Computed values

tetragonal W₃Cu₂ (I4/mmm) by DFT-PBEsol -> elastic constant C33 366.5 GPa, elastic constant C44 88.45 GPa, Poisson's ratio (Hill average) 0.344, longitudinal speed of sound in a polycrystal 4.801 km/s, transverse speed of sound in a polycrystal 2.340 km/s, elastic Debye temperature 323.9 K
rhombohedral W₃TeSe₈ (R3̄m) by rVV10 -> elastic constant C33 49.84 GPa, elastic constant C44 8.70 GPa, highest zone-centre vibration of the computed cell 219.1 cm⁻¹, Poisson's ratio (Hill average) 0.322
MgPd3Au2 (P-3m1) by DFT-HSE06 -> elastic constant C33 263.3 GPa, elastic constant C44 32.90 GPa, Poisson's ratio (Hill average) 0.381, longitudinal speed of sound in a polycrystal 3.844 km/s, transverse speed of sound in a polycrystal 1.688 km/s, elastic Debye temperature 224.6 K
tetragonal La₃AuGa₂ (P4/mmm) by DFT-PBEsol -> elastic constant C33 72.02 GPa, elastic constant C44 29.29 GPa, Poisson's ratio (Hill average) 0.346, longitudinal speed of sound in a polycrystal 3.329 km/s, transverse speed of sound in a polycrystal 1.617 km/s, elastic Debye temperature 183.8 K
NiIn4Cu2 (I4/mmm) by DFT-PBEsol -> elastic constant C33 122.0 GPa, elastic constant C44 47.51 GPa, Poisson's ratio (Hill average) 0.324, longitudinal speed of sound in a polycrystal 4.059 km/s, transverse speed of sound in a polycrystal 2.070 km/s, elastic Debye temperature 265.3 K
K3Cu3Sb2 (R-3m) by DFT (LDA) -> elastic constant C33 49.71 GPa, elastic constant C44 16.75 GPa, Poisson's ratio (Hill average) 0.294, longitudinal speed of sound in a polycrystal 3.143 km/s, transverse speed of sound in a polycrystal 1.698 km/s, elastic Debye temperature 192.1 K
rhombohedral Na₂ScO₆I (R3̄) by rVV10 -> elastic constant C33 197.2 GPa, elastic constant C44 52.60 GPa, Poisson's ratio (Hill average) 0.275, longitudinal speed of sound in a polycrystal 6.896 km/s, transverse speed of sound in a polycrystal 3.843 km/s, elastic Debye temperature 555.4 K
rhombohedral GaGeSb (R3̄m) by DFT-PBEsol -> elastic constant C33 116.2 GPa, elastic constant C44 26.75 GPa, Poisson's ratio (Hill average) 0.267, Vickers hardness (empirical estimate) 4.548 GPa, longitudinal speed of sound in a polycrystal 4.160 km/s, transverse speed of sound in a polycrystal 2.345 km/s
tetragonal ZnNbPt₂ (P4/mmm) by DFT-HSE06 -> elastic constant C33 289.7 GPa, elastic constant C44 123.9 GPa, Poisson's ratio (Hill average) 0.294, longitudinal speed of sound in a polycrystal 4.818 km/s, transverse speed of sound in a polycrystal 2.604 km/s, elastic Debye temperature 349.9 K
tetragonal CsRb₂Au₃ (P4/mmm) by DFT-PBEsol -> elastic constant C33 22.69 GPa, elastic constant C44 11.42 GPa, Poisson's ratio (Hill average) 0.271, longitudinal speed of sound in a polycrystal 1.931 km/s, transverse speed of sound in a polycrystal 1.081 km/s, elastic Debye temperature 110.9 K
tetragonal LuHfZr₂N (P4/mmm) by DFT-PBEsol -> elastic constant C33 222.7 GPa, elastic constant C44 81.52 GPa, Drude plasma energy (mean over directions) 4.015 eV, Drude plasma energy (in the basal plane) 4.137 eV, Drude plasma energy (along c) 3.758 eV, resistivity times mean free path, ρλ (mean over directions) 11.54 10⁻¹⁶ Ω m²
hexagonal La₂YScO₆ (P6̄m2) by DFT-PBEsol -> elastic constant C33 333.4 GPa, elastic constant C44 25.98 GPa, highest zone-centre vibration of the computed cell 639.5 cm⁻¹, energy of mixing from LaYO3 and LaScO3 in the P-6m2 structure 16.08 meV/atom, Poisson's ratio (Hill average) 0.350, longitudinal speed of sound in a polycrystal 6.035 km/s